Ba₃Hg₈Sn₃ (Immm, no. 71); r2SCAN; volume 29.0 Å³/atom